Simulation summary

With r2SCAN + spin-orbit coupling + a Boltzmann size-effect model, we obtain for Cu₂HfIn in Fm-3m (single-crystalline, specularity parameter p = 0, average over crystal orientations) (remark: not checked against measurements; its bulk resistivity comes from a calculation that missed its lab check) a square-wire resistivity at 295 K (5 nm wide) of 38.2 μΩ cm, a square-wire resistivity at 295 K (10 nm wide) of 25.3 μΩ cm, a square-wire resistivity at 295 K (20 nm wide) of 18.8 μΩ cm and a square-wire resistivity at 295 K (50 nm wide) of 15.2 μΩ cm.

With PBEsol, we obtain for the Σ75 (7-51)[11-2] symmetric tilt grain boundary in diamond-cubic C (remark: not checked against measurements) a work of separation of 8.97 J/m².

With r2SCAN-D4//ωB97X-D3(BJ), we obtain for the gas-phase ion-pair formation e⁻ + As(tBu)Cl2 → AsCl2⁻ + tBu⁺ + e⁻ (remark: not checked against measurements; a ground state's spin is unsure) a thermochemical threshold energy at 0 K of 7.35 eV.

With CCSD(T)//ωB97X-D3(BJ), we obtain for the gas-phase dissociative ionization e⁻ + AlH(NMe2) → Al(NMe2) + H⁺ + 2 e⁻ (remark: not checked against measurements) a thermochemical threshold energy at 0 K of 15.36 eV.

With rev-vdW-DF2, we obtain for the band of the Ge-H stretch of GeH bonded to Ge and two Si (one mode per cell) at the reacting site before the step GeH3* → GeH* + H2(g) (at two bonded surface atoms (Ge-GeH3 and Ge-H)) on otherwise H-terminated Si(110) (slab model with a cell area of 1.3 nm²) a harmonic wavenumber of 1971 cm-1.

With optB88-vdW//rev-vdW-DF2, we obtain for Mo(CH2CHCH2)Cp(CO) adsorbed on Mo(321) (remark: the same calculation in rev-vdW-DF2 missed its lab check) a formation energy (against Mo(s), CH4(g), H2O(g) and H2(g)) of 5.78 eV.

Calculations on the gas-phase ion-pair formation e⁻ + InBr3(NHMe2) → InBr3⁻ + HNMe2⁺ + e⁻ with PBE0-D3(BJ)//ωB97X-D3(BJ) (remark: not checked against measurements) yield a thermochemical threshold energy at 0 K of 6.99 eV.

With r2SCAN, we obtain for gadolinium- and fluorine-doped tetragonal Hf₀.₅Zr₀.₅O₂ (space group P42/nmc) with Gd on 3.12% of the cation sites and F on 1.56% of the anion sites (cell and ions relaxed to zero stress, single Zr₁₆Hf₁₅GdO₆₃F SQS cell) (remark: not checked against measurements) a mean optical permittivity of 4.85.